Simulation summary

- Y2SiSe in C2/c: r²SCAN 4d-projected electron count per Y site in the occupied bands 2.0, mean energy of the filled yttrium 4d states measured from the Fermi level -2.55 eV, 3p-projected electron count per Si site in the occupied bands 3.3, mean energy of the filled silicon 3p states measured from the Fermi level -1.31 eV, 4p-projected electron count per Se site in the occupied bands 4.7, mean energy of the filled selenium 4p states measured from the Fermi level -3.96 eV
- Mg2HfO4 in Fd-3m: r²SCAN + spin-orbit coupling SOC-induced valence-band spin splitting 0.00 meV, spin-splitting parameter α of the valence band 0.00 eV Å, SOC-induced conduction-band spin splitting 0.00 meV, spin-splitting parameter α of the conduction band 0.00 eV Å